DFT results

When trigonal RbTlAg₂Te₂ in P-3m1, no. 164 (P-3m1 order with 62% unlike pairs) is calculated with DFT-HSE06, the energy relative to the P-3m1 order with 25% unlike pairs is 6.022 meV/atom.